r²SCAN run on Li2CdGe3 (space group P3m1), (01-11) surface finished: surface energy = 0.5 J/m^2
r²SCAN run on Rb₃AsTeS₃ (space group No. 62), (101) surface finished: surface energy = 0.2 J/m^2
r²SCAN run on Fe2CoGe (space group F-43m), (110) surface finished: surface energy = 1.9 J/m^2
r²SCAN run on CaBe₅P₄ (space group No. 160), (101̄1) surface (remark: may be polar) finished: surface energy = 0.6 J/m^2
r²SCAN run on calcium metaborate (CaB₂O₄) (space group No. 14), (100) surface finished: surface energy = 1.0 J/m^2
r2SCAN+rVV10 run on Cd₂SnAs₂ (space group No. 164), (011̄1) surface finished: surface energy = 0.5 J/m^2
r²SCAN run on NiTh₅N₄ (space group No. 160), (011̄8) surface, spin polarization neglected finished: surface energy = 1.1 J/m^2
r²SCAN run on AlB2-type manganese diboride (space group No. 191), (112̄2) surface finished: surface energy = 1.9 J/m^2
r2SCAN+rVV10 run on Zn9Be2Mn2As2Te10 (space group P3m1), (01-12) surface finished: surface energy = 0.8 J/m^2
r²SCAN run on cubic sodium tetraselenophosphate, (110) surface finished: surface energy = 0.3 J/m^2
r²SCAN run on Mn₄Pd (space group No. 87), (101) surface finished: surface energy = 1.8 J/m^2
r2SCAN+U run on TiV₂O₄ (space group No. 227), (311) surface (remark: may be polar) finished: surface energy = 1.6 J/m^2